Calculated properties

1. Ca5MnP4 [Cm, #8]: r2SCAN (remark: not the ground state) highest spin magnetic moment among all atomic sites 4.235 μB
2. Ag2CrGaF8 [Cmmm], (010) surface, 3.8 Å film: HISS highest spin magnetic moment among all atomic sites 2.593 μB